Simulation summary

crystal; space group; case; method; remark; result
Te₁₁Se; C2; under biaxial strain of +2% in the (001) plane; PBEsol; doubtful; energy relative to the unstrained cell 4.868 meV/atom
Ge₂Sn₂SeTe₃; P4/mmm; -; MACE-MPA-0 (machine-learned potential); without LO-TO splitting; highest zone-center phonon frequency 131 cm⁻¹
B3SbAs2; Imm2; -; WC; -; hole mass (harmonic mean over directions) 0.230 m_e
Ni₂Te₂O₉; Fdd2; -; r2SCAN; -; largest spin moment on one atom 1.300 μB
PdV2O6; R3; -; r2SCAN; -; net magnetic moment 0.1 μB per atom
calcium zirconate; R3̄; -; rigid-ion Morse (force field); without LO-TO splitting; highest zone-center phonon frequency 760 cm⁻¹
vanadium(III) oxychloride; Pmmn; under biaxial strain of -0.8% in the (001) plane; r2SCAN+D3(BJ); -; net magnetic moment 0.7 μB per atom
Bi2RuAlO6; Fm-3m; at 2 GPa; LDA; doubtful; largest spin moment on one atom 0.004 μB